DFT results

## monoclinic HfO2 in No. 14, zirconium-for-hafnium substitution neighboring a nitrogen interstitial defect, charge 0, spin 1/2, about C1 symmetry, nucleus: O with 3 Hf at 2.15 to 2.24 Å and 1 Zr at 2.27 Å, 2.76 Å from the atom with the most spin
hybrid DFT (HSE06) results
remark: this charge is never the stable one
integrated p spin density inside the atomic PAW sphere: 0.023 electrons

## theta-Al2O3 in No. 12, gallium-for-aluminum substitution neighboring a silicon-for-aluminum substitution, charge 0, spin 1/2, on the Al site with 4 O at a mean 1.77 Å and the Al site with 4 O at a mean 1.77 Å, about C1 symmetry, nucleus: O with 2 Al at 1.82 to 1.83 Å and 1 Ga at 1.84 Å, 3.34 Å from the atom with the most spin
hybrid DFT (HSE06) results
remark: this charge is never the stable one
integrated p spin density inside the atomic PAW sphere: 0.040 electrons